DFT results

ωB97M(2) with measured sublimation enthalpies gives the reaction Mo((CH3)3CN)2(N(CH3)2)2(g) + 6 HCHO(g) → Mo(s) + 4 C2H2(g) + 4 HCN(g) + 6 CO(g) + 15 H2(g) (remark: the same calculation in ωB97M-V missed its lab check) a heat of reaction at 298 K (ΔH) of 16.68 eV.
ωB97M(2) with measured sublimation enthalpies predicts that the reaction Ru(EtCp)(dmpd)(g) + 6 HCHO(g) → Ru(s) + 7 C2H2(g) + 6 CO(g) + 9 H2(g) (dmpd: 2,4-dimethylpentadienyl) (remark: the same calculation in ωB97M-V missed its lab check) has a heat of reaction at 298 K (ΔH) of 16.16 eV.
CCSD(T) with measured sublimation enthalpies gives the reaction of IrH(CO)4(g) with 9/2 O3(g) to give Ir(s), 4 CO2(g), 9/2 O2(g) and 1/2 H2O(g) a heat of reaction at 298 K (ΔH) of -17.92 eV.
ωB97M-V with measured sublimation enthalpies and rev-vdW-DF2's formation energy of the solid predicts that the reaction MoI4(g) + 3 SiH4(g) → MoSi2(s) + SiI4(g) + 6 H2(g) (remark: this method missed its lab check) has a heat of reaction at 298 K (ΔH) of -4.57 eV.
ωB97M(2) with measured sublimation enthalpies gives the reaction Rh(acac)(cod)(g) + 63/4 O2(g) → Rh(s) + 11 CO2(g) + 2 CO(g) + 19/2 H2O(g) (acac: acetylacetonate, cod: 1,5-cyclooctadiene) (remark: the same calculation in ωB97M-V missed its lab check) a heat of reaction at 298 K (ΔH) of -66.61 eV.
ωB97M(2) with measured sublimation enthalpies and rev-vdW-DF2's formation energy of the solid predicts that the reaction 15 AlH3(N(CH3)3)(g) + 2 IrF6(g) → Ir2Al9(s) + 6 AlHF2(g) + 15 N(CH3)3(g) + 39/2 H2(g) (remark: the same calculation in ωB97M-V missed its lab check) has a heat of reaction at 298 K (ΔH) of -31.02 eV.
ωB97M(2) with measured sublimation enthalpies and rev-vdW-DF2's formation energy of the solid predicts that the reaction NiCp(NO)(g) + 2 SiH3Cl(g) → NiSi2(s) + 5/2 C2H2(g) + 2 H2(g) + NO(g) + 2 HCl(g) (remark: the same calculation in ωB97M-V missed its lab check) has a heat of reaction at 298 K (ΔH) of 6.01 eV.
ωB97M(2) with measured sublimation enthalpies and rev-vdW-DF2's formation energy of the solid gives the reaction 1/2 [ScCl3]2(g) + 9 Al(CH3)2Cl(g) → Al3Sc(s) + 6 Al(CH3)Cl2(g) + 12 CH3(g) (remark: the same calculation in ωB97M-V missed its lab check) a heat of reaction at 298 K (ΔH) of 21.85 eV.
ωB97M-V with measured sublimation enthalpies and rev-vdW-DF2's formation energy of the solid predicts that the reaction TiCpCl3(g) + 9/2 [AlH(CH3)2]2(g) → TiAl(s) + AlCp(g) + 6 Al(CH3)3(g) + AlCl3(g) + 9/2 H2(g) (remark: this method missed its lab check) has a heat of reaction at 298 K (ΔH) of 3.35 eV.
ωB97M(2) with measured sublimation enthalpies and rev-vdW-DF2's formation energy of the solid predicts that the reaction Nb(CH3)3Cl2(g) + 3 SiH3N(CH3)2(g) → NbSi2(s) + 3 CH3NCH2(g) + SiCl2(g) + 9/2 H2(g) + 3 CH4(g) (remark: the same calculation in ωB97M-V missed its lab check) has a heat of reaction at 298 K (ΔH) of 0.42 eV.
ωB97M(2) with measured sublimation enthalpies and rev-vdW-DF2's formation energy of the solid gives the reaction 13/5 Al(CH3CH(CH2)CH3)3(g) + Ni(CH2CHCH2)Cp(g) → NiAl(s) + 8/5 AlCp(g) + 39/5 CH3C(CH2)CH3(g) + 49/10 H2(g) (remark: the same calculation in ωB97M-V missed its lab check) a heat of reaction at 298 K (ΔH) of 6.05 eV.
ωB97M(2) with measured sublimation enthalpies and rev-vdW-DF2's formation energy of the solid predicts that the deposition of TaSi2(s) from TaF5(g) and 13/2 SiH3Cl(g), releasing 5/4 SiF4(g), 13/4 SiH2Cl2(g) and 13/2 H2(g) (remark: the same calculation in ωB97M-V missed its lab check) has a heat of reaction at 298 K (ΔH) of -3.46 eV.